{"compound": "Al2Ga3Sb5 (100) surface", "space_group": "Imm2, orthorhombic", "system": "slab thickness = 4.3 Å", "method": "hybrid DFT (HSE06)", "EA [eV]": 3.6}
{"compound": "YSc2N3", "space_group": "C2/m", "system": "(010) surface, 14.8 Å film", "method": "DFT-PBE", "EA [eV]": 2.7}